{"compound": "FePt2Zn", "space_group": "P4/mmm", "system": "(110) surface, 7.8 Å film", "method": "hybrid DFT (HSE06)", "work function Φ [eV]": 4.74}
{"compound": "InNbTi₂ (001)", "space_group": "Cmcm", "system": "7.1 Å thick film", "method": "hybrid DFT (HSE06)", "work function Φ [eV]": 4.30}
{"compound": "InAu₂SbBi₂", "system": "(11-20)-oriented film, roughly 9 angstroms thick, using the ordered phase's crystallographic axes", "method": "SG4", "work function Φ [eV]": 4.13}
{"compound": "half-Heusler GaLiSi (110)", "system": "4.1 Å thick film", "method": "DFT (r2SCAN)", "work function Φ [eV]": 3.36}
{"compound": "WTaGe₂Si₂ (110)", "space_group": "P4/mmm", "system": "4.6 Å thick film", "method": "DFT-PBEsol", "work function Φ [eV]": 4.53}
{"compound": "Mo₃Ta₂S₁₀", "system": "neutral sulfur antisite on the molybdenum site (S_{Mo}) (site 3 of 3) in a sheet, 30-atom simulation cell", "method": "DFT-PBEsol", "remark": "doubtful: it relaxed to a cell whose proportions differ from the given one's by over 8%", "work function Φ [eV]": 5.72}
{"compound": "IrSr₂O₃ (100)", "space_group": "Immm", "system": "3.6 Å thick film", "method": "vdW-DF-cx", "work function Φ [eV]": 0.64}
{"compound": "Rh₅Nb", "system": "(100)-oriented film, approximately 8 Å thick, with Ta on the outermost Nb sites", "method": "DFT (LDA)", "work function Φ [eV]": 5.16}
{"compound": "CuAg (101)", "space_group": "P4/nmm", "system": "8.3 Å thick film", "method": "optPBE-vdW", "work function Φ [eV]": 4.55}
{"compound": "Hf₃SiN (110)", "space_group": "Cmcm", "system": "12.9 Å thick film", "method": "DFT (r2SCAN)", "work function Φ [eV]": 3.70}
{"compound": "Ti4GaSn", "space_group": "P-6m2", "system": "(11-20) surface, 6.9 Å film", "method": "DFT-PBEsol", "work function Φ [eV]": 4.38}
{"compound": "ZnTa₈", "system": "(110)-oriented film, approximately 14 Å thick, with Zr on the outermost Ta sites", "method": "DFT-PBEsol", "work function Φ [eV]": 4.43}